Calculated properties

crystal & space group & system & functional & remark & result \\
\hline
Fe$_3$PdPt$_3$Ni$_2$ & Cm & - & optB88-vdW & - & theoretical band gap 0.0 eV \\
Cs$_2$PdCl$_4$ & P4/mmm & Rb$_{\mathrm{Cs}}$ defect, 12.5% Rb doping & r²SCAN & - & theoretical gap between filled and empty levels 1.996 eV \\
SrLa$_4$Se$_5$(110) slab & I4/mmm & 6.0 Å thick & r²SCAN & - & density of states within about 0.2 eV of the Fermi level 0.480 states/eV per atom \\
Ti$_3$Ru$_2$Au & P4/mmm & Ti$_{\mathrm{Au}}$[0] defect, 24 atoms per supercell & optB88-vdW & - & density of states within about 0.4 eV of the Fermi level 0.824 states/eV per atom \\
Ti2VO6 & P42/mnm & - & HSE03 & - & theoretical gap between filled and empty levels 1.943 eV; largest spin moment on one atom 0.843 μB \\
ScRh$_4$(110) slab & I4/m & 8.6 Å thick & HSE06 & - & work function 4.7 eV \\
Ca$_2$Cu$_3$InGa$_4$ & P$\bar{4}$m2 & Pb$_{\mathrm{In}}$ defect, 1 out of 4 & optPBE-vdW & doubtful: it includes the strain energy of another functional's geometry & substitution energy 0.5 eV \\
MoPtNi$_2$(100) slab & I$\bar{4}$m2 & 3.6 Å thick & SevenNet-0 (machine-learned potential) & - & surface energy 2.2 J/m² \\
GdPdBi & - & (110) film, about 12 Å thick, with Ce for the outermost Gd & GGA-PBEsol & - & magnetic moment 1.5 μB per atom \\
Sr2AuGa4Ge3 & P-4m2 & neutral Xe interstitial, 40-atom cell, from the pure elements & PET-OMat-S (machine-learned potential) & - & formation energy 5.1 eV \\
Ni$_6$In$_2$Sn$_3$Sb & Pmm2 & - & GGA-PBEsol & - & density of states within about 0.4 eV of the Fermi level 0.577 states/eV per atom; shear modulus (Hill average) 51.65 GPa; Young's modulus (Hill average) 136.3 GPa; Poisson's ratio (Hill average) 0.319; longitudinal speed of sound in a polycrystal 4.719 km/s; transverse speed of sound in a polycrystal 2.433 km/s \\
TaVSi(001) slab & Pnma & 15.7 Å thick & GGA-PBEsol & - & surface energy 3.1 J/m² \\
Ca$_2$NiZn$_7$ & C222 & Ag$_{\mathrm{Zn}}$ defect (site 2 of 5), 1 out of 21 & r²SCAN & - & lattice constant a 5.734 Å; lattice constant b 5.789 Å; lattice constant c 10.83 Å; mean distance from the doped site to its 4 nearest neighbours 2.607 Å; change in volume per atom 0.744 % \\
NbNiGe & Pnma & (100) surface, 9.4 Å film & optB86b-vdW & - & theoretical band gap 0.0 eV \\
Mg$_2$MnAu$_9$ & P4/mmm & V$_{\mathrm{Au}}$[0] defect (site 2 of 4), 24 atoms per supercell & HISS & - & density of states within about 0.4 eV of the Fermi level 0.225 states/eV per atom; spin polarisation near the Fermi level -4.68 %; net spin moment of the cell 9.747 μB; largest spin moment on one atom 4.702 μB \\
tetragonal Pt$_3$Al & P4/mbm & Y$_{\mathrm{Pt}}$ defect (site 2 of 3), 1 out of 24 & HSE06 & - & density of states within about 0.4 eV of the Fermi level 0.345 states/eV per atom \\